First-principles data

Crystal; Space group; Theory; Atomic volume [Å3/atom]
PaNi2B2; #139; r²SCAN; 11.7